| formula | symmetry | system | lab value | theory | remark | result |
|---|---|---|---|---|---|---|
| C5H5ClIAs | P21/m, No. 11 | at 2 GPa | - | PBEsol+D3(BJ) | - | effective mass of electrons 1.52 m_0 |
| rutile VO2 | P42/mnm | -3% uniaxial strain along [110] | unstrained VO2 (rutile type, P42/mnm): a = 4.55, c = 2.87 Å; unstrained VO2 (tetragonal, P42/mnm): density 4.65 g/cm³ (theoretical density) | r2SCAN | - | unit-cell edge length c 2.869 angstrom; volumetric mass density 4.798 g/cm³; avg. NN distance rNN 1.894 angstrom; shortest O nearest-neighbour distance 1.872 angstrom; d_max from O to its first coordination shell 1.927 angstrom; mean lateral strain ε_lat 0.514 % |
| Sc3RhGaAl2SnGe | Ima2, No. 46 | - | - | r2SCAN | - | formation enthalpy -0.83 eV/atom |
| Li2MgSiTe4 | I-4, No. 82 | - | - | PBEsol | - | volumetric mass density 3.970 g/cm³; avg. NN distance rNN 2.613 angstrom; unit-cell parameter a 6.391 angstrom; unit-cell edge length c 11.81 angstrom; average distance from the Si site to its 4 nearest neighbors 2.522 angstrom |
| Zr6CrSb2 | P-62m | -0.5% uniaxial strain along [1-100] | - | HSE06 | - | computed band gap 0.00 eV |
| 1T-NbS2 | P-3m1 | -0.5% uniaxial strain along [0001] | - | r²SCAN+D3(BJ) | - | atomic volume 19.1 A^3/atom |
| gamma-Cu9In4 | - | at 10 GPa | - | r2SCAN | - | N(E) within ~0.4 eV of EF 0.171 states/eV per atom |
| barium tantalum sulfide (BaTa4S6) | P4/mmm, No. 123 | - | - | PBEsol | - | atomic volume 19.2 A^3/atom |
| Cu2CdGeTe4 | I-42m | - | - | GAM | - | atomic volume 31.6 A^3/atom |
| C30H18 | P21/c, No. 14 | at 2 GPa | - | rVV10 | doubtful | reciprocal of the direction-averaged inverse hole effective mass 1.042 m_0 |
| rubidium calcium tin selenide (Rb2CaSn2Se4) | C2/m, No. 12 | - | - | HSE06 | - | formation enthalpy -1.14 eV/atom |
| zirconium ruthenium nitride (ZrRu2N) | P4/nmm, No. 129 | - | - | PBEsol | - | magnetic moment 0.08 μB/atom |
| Cu3AgCd2Si2S4Te4 | C2 | - | - | PBEsol | doubtful: the gap is so narrow that the bands may be inverted | reciprocal of the direction-averaged inverse hole effective mass 0.445 m_0 |
| OsReO6 | - | sheet, +3.2% biaxial strain in its plane | - | r²SCAN+rVV10 | doubtful | workfunction 6.25 eV |
| CsNa2TaSe4 | I-42m | - | - | r2SCAN | - | compression modulus 20 GPa |
| SrNiO3 | P63mc | -2.25% biaxial strain in the (11-20) plane, other dimensions held | - | PBEsol | doubtful | effective mass of electrons 1.18 m_0 |